Calculations on oxygen vacancy with incorporated fluorine near the interface between amorphous HfO2 and the amorphous InGa3Zn2O8 beneath it (2.5 Å from interface 1 on the amorphous InGa3Zn2O8 side) with HISS (remark: one site in one model; not checked against measurements) yield a binding energy (positive if bound) relative to a free F atom (charge +1 before and after) of 5.78 eV and a binding energy (positive if bound) relative to a free F atom (Fermi level at the CBM of amorphous InGa3Zn2O8) of 4.86 eV. With HISS, we obtain for oxygen vacancy with incorporated fluorine near the interface between amorphous Al2O3 and the amorphous In3GaZn2O8 beneath it (0.4 Å from interface 2 on the amorphous Al2O3 side) (remark: one site in one model; a nearby site is lower; a lower state of another sort isn't counted; includes a wider rearrangement of the stack; a lower structure may be missing; not checked against measurements) a binding energy (positive if bound) relative to a free F atom (Fermi level at the VBM of amorphous In3GaZn2O8) of 2.66 eV, a binding energy (positive if bound) relative to a free F atom (Fermi level at mid-gap of amorphous In3GaZn2O8) of 4.25 eV and a binding energy (positive if bound) relative to a free F atom (Fermi level at the CBM of amorphous In3GaZn2O8) of 5.84 eV. Calculations on a Si dangling bond (backed by two O and one Si) with added F near the interface of SiO2 on Si(111) (1.4 Å from interface 1 on the amorphous SiO2 side) with HISS (remark: one site in one model; the site was built around H, so may be tight; a lower structure may be missing; not checked against measurements) yield a binding energy (positive if bound) relative to a free F atom (charge 0 before and after) of 6.74 eV, a binding energy (positive if bound) relative to a free F atom (Fermi level at the VBM of Si) of 5.95 eV, a binding energy (positive if bound) relative to a free F atom (Fermi level at mid-gap of Si) of 6.65 eV and a binding energy (positive if bound) relative to a free F atom (Fermi level at the CBM of Si) of 6.74 eV. Calculations on an O vacancy with added F near the interface of amorphous HfO2 on amorphous InGaZn4O7 (0.1 Å into the amorphous InGaZn4O7 from interface 2) with DFT (r2SCAN) (remark: one site in one model; a lower structure may be missing; not checked against measurements) yield a binding energy (positive if bound) relative to a free F atom (Fermi level at the VBM of amorphous InGaZn4O7) of 3.81 eV, a binding energy (positive if bound) relative to a free F atom (Fermi level at mid-gap of amorphous InGaZn4O7) of 4.48 eV and a binding energy (positive if bound) relative to a free F atom (Fermi level at the CBM of amorphous InGaZn4O7) of 5.14 eV. With hybrid DFT (HSE06), we obtain for a Ge dangling bond (backed by two O and one Ge) with added F near the interface of GeO2 on Ge(001) (model 2) (1.2 Å from interface 1 on the amorphous GeO2 side) (remark: one site in one model; the site was built around H, so may be tight; a lower structure may be missing; not checked against measurements) a binding energy (positive if bound) relative to a free F atom (charge 0 before and after) of 4.96 eV, a binding energy (positive if bound) relative to a free F atom (Fermi level at the VBM of Ge) of 4.35 eV, a binding energy (positive if bound) relative to a free F atom (Fermi level at mid-gap of Ge) of 4.68 eV and a binding energy (positive if bound) relative to a free F atom (Fermi level at the CBM of Ge) of 4.68 eV. With HISS, we obtain for oxygen vacancy with incorporated fluorine near the interface between amorphous Al2O3 and the amorphous InGaZnO4 beneath it (2.4 Å from interface 1 on the amorphous InGaZnO4 side) (remark: one site in one model; a nearby site is lower; a lower state of another sort isn't counted; a lower structure may be missing; not checked against measurements) a binding energy (positive if bound) relative to a free F atom (Fermi level at the VBM of amorphous InGaZnO4) of 2.64 eV and a binding energy (positive if bound) relative to a free F atom (Fermi level at mid-gap of amorphous InGaZnO4) of 4.41 eV. With hybrid DFT (HSE06), we obtain for an O vacancy with added F near the interface of SiO2 on the polar faces of GaN (depth 0.7 Å in a-SiO2 from interface 1 with the Ga face (0001) of GaN) (remark: one site in one model; not checked against measurements) a binding energy (positive if bound) relative to a free F atom (charge +1 before and after) of 6.62 eV, a binding energy (positive if bound) relative to a free F atom (charge 0 before and after) of 5.21 eV, a binding energy (positive if bound) relative to a free F atom (charge -1 before and after) of 5.05 eV, a binding energy (positive if bound) relative to a free F atom (Fermi level at the VBM of GaN) of 4.60 eV, a binding energy (positive if bound) relative to a free F atom (Fermi level at mid-gap of GaN) of 6.20 eV and a binding energy (positive if bound) relative to a free F atom (Fermi level at the CBM of GaN) of 5.21 eV. Calculations on the F-decorated •Si≡Si_3 center in the near-interface region of a HfO2/Si(001) stack (at a depth of 0.7 Å in Si, measured from interface 2 between its lower (001) face and HfO2) with HISS (remark: one site in one model; the site was built around H, so may be tight; a lower structure may be missing; the passivant also bonds to other atoms; not checked against measurements) yield a binding energy (positive if bound) relative to a free F atom (charge 0 before and after) of 6.21 eV, a binding energy (positive if bound) relative to a free F atom (Fermi level at the VBM of Si) of 6.17 eV, a binding energy (positive if bound) relative to a free F atom (Fermi level at mid-gap of Si) of 5.81 eV and a binding energy (positive if bound) relative to a free F atom (Fermi level at the CBM of Si) of 5.10 eV. With HISS, we obtain for a complex of added fluorine and a trivalent carbon center (back-bonded to three Si) near the interface in SiO2-covered polar-face 4H-SiC (0.9 Å deep in 4H-SiC, interface 2, C-face (000-1) 4H-SiC/SiO2) (remark: one site in one model; the site was built around H, so may be tight; a lower structure may be missing; not checked against measurements) a binding energy (positive if bound) relative to a free F atom (charge 0 before and after) of 3.79 eV, a binding energy (positive if bound) relative to a free F atom (Fermi level at the VBM of 4H-SiC) of 3.79 eV, a binding energy (positive if bound) relative to a free F atom (Fermi level at mid-gap of 4H-SiC) of 3.79 eV and a binding energy (positive if bound) relative to a free F atom (Fermi level at the CBM of 4H-SiC) of 2.39 eV. Calculations on near-interfacial V_O defect with one F atom added, a-SiO2 on a-InGaZnO4, model #2 (1.2 Å from interface 1 on the amorphous InGaZnO4 side) with DFT (r2SCAN) (remark: one site in one model; the defect moves or rebonds away from this site; a nearby site is lower; a lower structure may be missing; not checked against measurements) yield a binding energy (positive if bound) relative to a free F atom (Fermi level at the VBM of amorphous InGaZnO4) of 4.30 eV, a binding energy (positive if bound) relative to a free F atom (Fermi level at mid-gap of amorphous InGaZnO4) of 5.06 eV and a binding energy (positive if bound) relative to a free F atom (Fermi level at the CBM of amorphous InGaZnO4) of 5.81 eV. Calculations on an O vacancy with added F near the interface of amorphous HfO2 on amorphous In3GaZn2O8 (2.9 Å into the amorphous In3GaZn2O8 from interface 1) with hybrid DFT (HSE06) (remark: one site in one model; includes a wider rearrangement of the stack; a lower structure may be missing; not checked against measurements) yield a binding energy (positive if bound) relative to a free F atom (Fermi level at the VBM of amorphous In3GaZn2O8) of 2.45 eV, a binding energy (positive if bound) relative to a free F atom (Fermi level at mid-gap of amorphous In3GaZn2O8) of 3.58 eV and a binding energy (positive if bound) relative to a free F atom (Fermi level at the CBM of amorphous In3GaZn2O8) of 4.71 eV. Calculations on an N dangling bond (backed by two Si) with added F near the interface of Si4O5N2 on Si(001) (3.7 Å into the amorphous Si4O5N2 from interface 2) with DFT (r2SCAN) (remark: one site in one model; the site was built around H, so may be tight; a lower structure may be missing; not checked against measurements) yield a binding energy (positive if bound) relative to a free F atom (Fermi level at the VBM of Si) of 2.58 eV, a binding energy (positive if bound) relative to a free F atom (Fermi level at mid-gap of Si) of 2.21 eV and a binding energy (positive if bound) relative to a free F atom (Fermi level at the CBM of Si) of 1.83 eV. With HISS, we obtain for oxygen vacancy with incorporated fluorine near the interface between amorphous Al2O3 and the amorphous InGaZn4O7 beneath it (0.2 Å from interface 1 on the amorphous Al2O3 side) (remark: one site in one model; not checked against measurements) a binding energy (positive if bound) relative to a free F atom (Fermi level at the CBM of amorphous InGaZn4O7) of 5.88 eV. With HSE06+D3(BJ), we obtain for a Se vacancy with added F near the interface of amorphous HfO2 on monolayer WSe2 (1L-WSe2 side of interface 1, defect-interface separation 1.6 Å) (remark: one site in one model; not checked against measurements) a binding energy (positive if bound) relative to a free F atom (charge 0 before and after) of 4.12 eV and a binding energy (positive if bound) relative to a free F atom (Fermi level at the VBM of monolayer WSe2) of 4.91 eV. With DFT (r2SCAN), we obtain for an O vacancy with added F near the interface of La-doped HfO2/SiO2 on Si(001) (0.2 Å into the amorphous HfO2 from interface 2, the first interface of SiO2 with HfO2) (remark: one site in one model; includes a wider rearrangement of the stack; a lower structure may be missing; not checked against measurements) a binding energy (positive if bound) relative to a free F atom (Fermi level at the VBM of Si) of 4.65 eV, a binding energy (positive if bound) relative to a free F atom (Fermi level at mid-gap of Si) of 5.03 eV and a binding energy (positive if bound) relative to a free F atom (Fermi level at the CBM of Si) of 5.41 eV. Calculations on a vacant O site with fluorine introduced, located close to where amorphous Al2O3 meets the (001) face of bixbyite In2O3 (1.2 Å from interface 1 on the amorphous Al2O3 side) with hybrid DFT (HSE06) (remark: one site in one model; a lower structure may be missing; not checked against measurements) yield a binding energy (positive if bound) relative to a free F atom (Fermi level at the VBM of bixbyite In2O3) of 2.87 eV, a binding energy (positive if bound) relative to a free F atom (Fermi level at mid-gap of bixbyite In2O3) of 4.17 eV and a binding energy (positive if bound) relative to a free F atom (Fermi level at the CBM of bixbyite In2O3) of 5.47 eV.